When Ti4TaIn (space group C2/m) is calculated with DFT-r2SCAN, the Drude plasma frequency is 2.38 eV, the Fermi velocity v_F (rms) is 1.96 ×10⁵ m/s, the product of resistivity and mean free path is 18.2 ×10⁻¹⁶ Ω m², the ħω_p,min is 1.91 eV, the ħω_p (max) is 2.92 eV and the ρλ product along the best axis is 12.6 ×10⁻¹⁶ Ω m².

We ran DFT-r2SCAN on Ca4MgGa2 (space group R-3m) and found that its Drude plasma frequency is 1.75 eV, its Fermi velocity v_F (rms) is 2.19 ×10⁵ m/s, its product of resistivity and mean free path is 42.7 ×10⁻¹⁶ Ω m², its ħω_p,min is 1.62 eV, its ħω_p (max) is 1.81 eV and its ρλ product along the best axis is 41.0 ×10⁻¹⁶ Ω m².